N on Ge's site with added H near the interface of pseudomorphic Si0.5Ge0.5 on Si(001), z = 3.1 Å into Si0.5Ge0.5, with z = 0 at interface 1
functional: r2SCAN meta-GGA
remark: one site in one model; shallow levels aren't counted; the passivant doesn't stay bonded at the defect
energetically favoured charge state with EF at the top of the Si0.5Ge0.5 valence band: 0.00 e
thermodynamically stable charge state at EF = E_CBM in Si0.5Ge0.5: -1 e

Ge vacancy near the SiO2/strained Si0.5Ge0.5(001) interface (in-plane lattice parameter of Si), 2.1 Å deep in Si0.5Ge0.5 from interface 1, site coordinated by 2 Ge and 2 Si
functional: HISS
remark: one site in one model; shallow levels aren't counted; the defect moves or rebonds away from this site; includes a wider rearrangement of the stack; the carrier is trapped on other atoms nearby; its rebonding leaves an atom further out short of a bond
energetically favoured charge state with EF at the top of the Si0.5Ge0.5 valence band: 0.00 e
thermodynamically stable charge state at EF = E_CBM in Si0.5Ge0.5: -2 e